Crystal & System & Method & Remark & Result \\
\hline
non-crystalline Al2O3–BaO–HfO2 (57.5 mol% Al2O3, 31.5 mol% BaO, 11 mol% HfO2) & - & r2SCAN+rVV10 & a learned potential made the glass & density ρ 4.103 g cm⁻³; tensile modulus 101.732 GPa; average cation coordination number 5.020; average bond length 2.118 Å; formation energy E_f -3.295 eV/atom \\
non-crystalline HfO2–Al2O3 (89.5 mol% HfO2, 10.5 mol% Al2O3) & - & r2SCAN+rVV10 & a learned potential made the glass & harmonic cV at 100 K 0.119 J/(g K); harmonic cV at 150 K 0.180 J/(g K); harmonic cV at 200 K 0.230 J/(g K); harmonic cV at 250 K 0.268 J/(g K); harmonic cV at 300 K 0.296 J/(g K); harmonic cV at 400 K 0.333 J/(g K) \\
non-crystalline Al2O3–ZrO2–MgO (44.9 mol% Al2O3, 34.8 mol% ZrO2, 20.3 mol% MgO) & - & r2SCAN+rVV10 & a learned potential made the glass & average Al Born effective charge Z* 2.82 e; average Mg Born effective charge Z* 2.08 e; average O Born effective charge Z* -2.02 e; average Zr Born effective charge Z* 4.59 e \\
amorphous As31Te50Se19 & - & r2SCAN+rVV10 & a learned potential made the glass; this method failed its lab check; its conductivities tend to be low & Allen–Feldman thermal conductivity κAF at 300 K 0.133 W m-1 K-1; heat diffusivity at 300 K 0.108 mm²/s \\
amorphous ZrSiO4 & Y on Zr's site & HSE06 & this method missed its lab check; a learned potential made the glass & trap level σ over sites (vertical transition 0 → -1, energies from Ev) 0.43 eV \\
non-crystalline Sb11Te89 (at.%) & - & r2SCAN with HSE06's shift & a learned potential made the glass & refractive index at 1550 nm 5.148 \\
non-crystalline Si0.68Ca0.32O0.61N0.71 & - & r2SCAN+rVV10 & a learned potential made the glass; this method failed its lab check; its conductivities tend to be low & Allen-Feldman thermal conductivity at 100 K 0.449 W m-1 K-1; Allen-Feldman thermal conductivity at 150 K 0.654 W m-1 K-1; Allen-Feldman thermal conductivity at 200 K 0.798 W m-1 K-1; Allen-Feldman thermal conductivity at 250 K 0.902 W m-1 K-1; Allen-Feldman thermal conductivity at 400 K 1.08 W m-1 K-1; Allen-Feldman thermal conductivity at 500 K 1.14 W m-1 K-1 \\
Si₀.₇₈B₀.₁₄Ca₀.₀₈O₀.₂₉₃N₁.₀₃₈ glass & - & r2SCAN+rVV10 & a learned potential made the glass & density ρ 2.861 g cm⁻³; tensile modulus 189.317 GPa; average cation coordination number 4.071; average bond length 1.799 Å; formation energy E_f -1.447 eV/atom \\
amorphous Hf64Sc28Zr8 oxynitride with 22% N & - & r2SCAN+rVV10 & a learned potential made the glass & density ρ 7.96 g cm⁻³ \\
amorphous Fe74B18P8 & - & r2SCAN & a learned potential made the glass & density ρ 7.115 g cm⁻³; average CN 12.005; average bond length 2.471 Å; formation energy E_f -0.044 eV/atom \\
non-crystalline Si0.93Mg0.07O0.25N1.12 & - & r2SCAN+rVV10 & a learned potential made the glass & Cahill–Pohl κ_min at 300 K 1.5 W m-1 K-1; κ_min (Cahill-Pohl, high-T limit) 2.2 W m-1 K-1; longitudinal elastic wave speed 9.38 km s⁻¹; transverse sound velocity vt 5.45 km s⁻¹ \\
non-crystalline Hf0.75Sr0.19Al0.06O1.12N0.44 & - & r2SCAN+rVV10 & a learned potential made the glass & average Al Born effective charge Z* 2.77 e; average Hf Born effective charge Z* 4.64 e; average N Born effective charge Z* -3.06 e; average O Born effective charge Z* -2.51 e; average Sr Born effective charge Z* 2.65 e \\